Simulation summary

According to HISS, substitutional N on an O site near the amorphous HfO2/amorphous In3GaZn2O8 interface (z = 6.4 Å into amorphous In3GaZn2O8, with z = 0 at interface 1) (remark: one site in one model; shallow levels aren't counted; includes a wider rearrangement of the stack) has a thermodynamically stable charge state with EF at the valence band maximum of amorphous In3GaZn2O8 of 3 e and a stable charge q with the Fermi energy at the amorphous In3GaZn2O8 conduction-band edge of -1 e.
At the r2SCAN meta-GGA level, In vacancy in the vicinity of the a-In3GaZn2O8/a-Al2O3 interface (z = 2.3 Å into amorphous In3GaZn2O8, with z = 0 at interface 1) (remark: one site in one model; shallow levels aren't counted; the defect moves or rebonds away from this site; includes a wider rearrangement of the stack) shows a thermodynamically stable charge state with EF at the valence band maximum of amorphous In3GaZn2O8 of 2 e and a stable charge q with the Fermi energy at the amorphous In3GaZn2O8 conduction-band edge of -3 e.